DFT results

We ran transition-state theory on r²SCAN+rVV10 on the etch step H(g) → H (on its neighbour Si), with the surface's Si-Si parted (the first reaction of H• near the Si-Si back bond of (*Si)2(*SiCl)SiCl) on (2×1)-reconstructed Si(100) carrying one Cl on every dimer atom (1.18 nm^2 surface supercell) (remark: this method missed its lab check on barriers; a lower path may exist; another bond may react more easily; semilocal DFT tends to lower or remove radicals' barriers; the saddle may be that of another motion) and found that its log10 of the rate of crossing the barrier in s⁻¹ (from the gas at 1 Torr, per free site, 25 °C) is 5.7, its log10 of the rate of crossing the barrier in s⁻¹ (from the gas at 1 Torr, per free site, 250 °C) is 5.5 and its log10 of the rate of crossing the barrier in s⁻¹ (from the gas at 1 Torr, per free site, 600 °C) is 5.5. We ran HSE06 hybrid DFT on Sr/Mo co-substituted Pca2₁ ZrO2 (Sr on 3.12% of cation sites, Mo on 3.12% of cation sites) (fully relaxed, single Zr30SrMoO64 SQS) and found that its mean static permittivity (at fixed strain) is 27.4, its static permittivity along the long axis a (at fixed strain) is 21.7, its static permittivity along b (at fixed strain) is 29.8 and its static permittivity along the polar axis c (at fixed strain) is 30.5. When F interstitial in amorphous In-Ga-O (In:Ga = 3:1) (Fermi energy at EC, chemical potential set by ½F2) is calculated with HSE06 (relaxed in HSE06) (remark: a learned potential made the glass; not checked against measurements), the standard deviation over sites of the formation energy (charge -1) is 0.22 eV. We ran optB88-vdW//rev-vdW-DF2 on TaCl5* → TaCl4* + Cl* on the Al-terminated Al3Ta(110) surface (remark: this method puts whole depositions too far uphill; the program warned about an electronic state) and found that its reaction energy (each species adsorbed separately) is -0.94 eV.